Relaxed structures from a DFT study of a free-standing (-111) film of 5 cation layers cut from monoclinic (P21/c) Hf0.5Zr0.5O2; Hf and Zr in alternate planes, with 4 H2O taken up on each face per 44 Å² cell

They can include metastable forms, forms that only their symmetry keeps from distorting, and reference structures, such as a clean host or a free molecule. Many lattices were held, and may come from another functional. Learned potentials proposed many of the starting structures, and made any amorphous part.

A film (16 H, 10 Hf, 48 O and 10 Zr atoms), relaxed in r2SCAN+rVV10:
84
Lattice="6.7262 0 0 3.2387 6.5365 0 0 0 34.8" pbc="T T F"
H 7.518 2.324 6.977
O 7.288 2.232 7.906
H 5.827 1.382 8.292
H 1.242 1.58 8.295
H 4.982 4.249 8.508
O 4.252 4.889 8.539
H 4.726 5.788 8.612
H 3.097 0.761 8.735
H 5.289 0.01 8.846
O 5.059 0.954 8.753
O 2.19 0.589 9.03
H 8.131 3.761 9.083
O 8.346 4.429 9.752
O 5.585 3.506 10.338
O 0.115 0.1 10.606
Zr 3.625 4.459 10.738
O 3.367 2.411 10.806
Hf 5.36 1.534 11.029
Zr 2.042 0.854 11.177
O 7.245 6.492 11.205
Hf 7.038 4.471 11.463
O 7.343 2.317 11.782
O 5.121 5.367 11.996
O 2.293 4.558 12.302
O 5.133 1.879 13.005
O 2.355 1.119 13.386
O 6.847 4.251 13.594
Zr 7.103 2.037 13.908
O 3.419 6.534 14.041
Hf 5.355 5.654 14.174
Zr 8.841 4.978 14.313
O 4.066 4.074 14.441
Hf 3.847 2.049 14.598
O 7.326 6.4 14.91
O 1.885 2.967 15.121
O 5.786 2.155 15.484
O 5.142 6.047 16.163
O 9.09 5.255 16.544
O 3.611 1.84 16.739
Zr 7.106 6.169 17.058
O 6.911 4.128 17.174
Hf 2.123 3.249 17.319
Zr 5.6 2.576 17.485
O 0.834 1.676 17.604
Hf 3.851 6.188 17.751
O 4.092 3.998 18.064
O 5.374 0.569 18.28
O 5.794 6.276 18.635
O 1.913 3.638 19.313
O 5.855 2.858 19.703
O 3.616 5.976 19.893
Zr 3.871 3.775 20.212
O 3.679 1.734 20.337
Hf 5.611 0.849 20.487
Zr 2.37 0.174 20.628
O 7.564 5.811 20.741
Hf 7.347 3.788 20.901
O 0.859 1.59 21.207
O 5.384 4.705 21.438
O 2.564 3.918 21.796
O 5.407 1.243 22.491
O 2.615 0.455 22.82
O 7.086 3.518 23.019
Zr 0.679 1.353 23.346
Hf 5.679 4.966 23.617
O 3.732 5.855 23.583
Zr 2.352 4.295 23.787
O 4.375 3.396 23.988
Hf 4.095 1.358 24.061
O 7.589 5.731 24.201
O 2.144 2.314 24.475
O 6.052 1.362 25.064
H 6.249 2.045 25.723
O 5.523 5.239 25.736
H 4.618 5.075 26.043
H 9.166 5.876 25.968
O 2.672 4.934 26.086
H 2.998 0.028 26.153
O 3.477 0.926 26.229
H 2.751 1.568 26.286
H 6.48 4.257 26.493
H 8.628 4.512 26.542
O 7.158 3.617 26.898
H 6.912 3.533 27.823
